We ran OFR2 on Cr4CH3 (#221) and found that its largest atomic magnetic moment is 2.09 μB, its J_s is 0.03 T and its magnitude of the spin polarisation P at the Fermi energy is 56 %.